Calculated properties

Q: What does SevenNet-l3i5+D3(BJ) (machine-learned potential) give for BaPbTiSnO6 in Pmmm (remark: doubtful: the cell and its end members may not have kept one structure)?
A: The mixing energy relative to Ba2TiSnO6 and Pb2TiSnO6 in the P4/mmm structure is 2.756 meV atom⁻¹.